Simulation summary

## cubic SiC [F4̄3m, #216], under uniaxial tension along [211], all other stress components relaxed
r2SCAN meta-GGA results
separation of the silicon–carbon neighbours most extended by the load at 12.5% applied tensile strain: 2.082 Å
separation of the silicon–carbon neighbours most extended by the load at 15% applied tensile strain: 2.149 Å
separation of the silicon–carbon neighbours most extended by the load at 17.5% applied tensile strain: 2.233 Å
separation of the silicon–carbon neighbours most extended by the load at 18.8% applied tensile strain: 2.279 Å
separation of the silicon–carbon neighbours most extended by the load at 20% applied tensile strain: 2.341 Å